DFT results

formula & space group & system & functional & remark & surface energy [J/m^2] \\
\hline
(11-20)-oriented Ni3AuInBi surface & P3m1, trigonal & 8.8 Å slab & HSE06 & doubtful: it includes the strain energy of another functional's geometry & 0.92 \\
TiTa & Cmmm & (100) surface, 9.3 Å film & EAM (force field) & - & 1.65 \\
(11-20)-oriented InAlPSb surface & P3m1, trigonal & 4.2 Å slab & HSE06 & - & 0.39 \\
(10-10)-oriented Zn2Al7 surface & P-31m, trigonal & 16.9 Å slab & MACE-MPA-0 (machine-learned potential) & - & 0.80 \\
(0001)-oriented Ti3In2 surface & R-3m, rhombohedral & 9.8 Å slab & PBEsol & - & 1.89 \\
(010)-oriented Ta3Nb2VC6 surface & C2/m, monoclinic & 4.7 Å slab & HSE06 & doubtful: it includes the strain energy of another functional's geometry & 3.67 \\
(100)-oriented TlSe-type InGaSe2 surface & - & 4.0 Å slab & PET-OMAD-S (machine-learned potential) & - & 0.32 \\
(001)-oriented PtSbSe surface & P213, cubic & 9.5 Å slab & SOGGA & doubtful: it includes the strain energy of another functional's geometry & 0.61 \\